Simulation summary

## γ-titanium aluminide in #123
r2SCAN results
calculated electronic band gap: 0.00 eV
observed: TiAl (phase not stated): band gap 0 eV (metallic, no gap)

## Hf5Zr4 in P63/mcm
r2SCAN results
G: 61 GPa
Young modulus: 154 GPa

## GaAs0.3125Sb0.6875/In0.25Al0.75As heterojunction, (001) orientation, at the in-plane lattice constant of In0.25Al0.75As
HSE06 + spin-orbit coupling results
conduction band lineup (In0.25Al0.75As measured from GaAs0.3125Sb0.6875): 0.0815 eV
valence band lineup (GaAs0.3125Sb0.6875 measured from In0.25Al0.75As): 1.13 eV
calculated band gap Eg of GaAs0.3125Sb0.6875: 0.720 eV
calculated band gap Eg of In0.25Al0.75As: 1.93 eV

## fcc Au(111)/hexagonal NbSe2(0001) interface
r2SCAN+rVV10 results
work of separation: 0.959 J/m²
minimum interfacial distance: 2.63 angstrom
Φ(Au) − Φ(NbSe2): -0.535 eV

## β-Mo2N(001)/rock-salt MgO(100) interface
r2SCAN+rVV10 results
minimum interfacial distance: 2.10 angstrom
interfacial dipole energy: 2.41 eV

## Cr5ZnS6 in #162, (11-21) surface
r2SCAN results
γ_surf: 0.56 J/m²

## ErSi/BAs(110) contact
r2SCAN with HSE06 band edges results
remark: this method failed a lab check: a barrier's change between two contacts on one III–V crystal; this method failed a lab check: a barrier's change between two nitrides or other such compounds on Si or Ge; 4f levels left out
Ec − EF at the interface: 1.45 eV
EF − Ev at the interface: 0.314 eV

## MgPd11P2 in P4/mmm
r2SCAN results
crystallographic density Dx: 9.93 g/cm³
ΔE vs. competing phases: 12 meV atom⁻¹
atomisation energy per atom: 4.29 eV atom⁻¹
density of states at the Fermi energy: 0.39 per eV per atom

## OsRe5Ti14ScB18 in #6
r2SCAN results
E_f: -0.91 eV atom⁻¹

## δ-Ni2Si(001)/α-B6O(01-12) interface
r2SCAN+rVV10 results
remark: this method failed a lab check: work of separation
work of separation: 3.15 J/m²

## face-centered cubic Ag(110)/orthorhombic AlGaN2(100) [wurtzite (11-20)] interface, coincidence cell 3
r2SCAN+rVV10 results
minimum interfacial distance: 2.23 angstrom
interfacial dipole energy: -0.403 eV

## trirutile ZnSb2O6(100)/cubic PbTe(100) interface
r2SCAN+rVV10 results
work of separation: 0.724 J/m²
minimum interfacial distance: 2.37 angstrom
interfacial dipole energy: 1.50 eV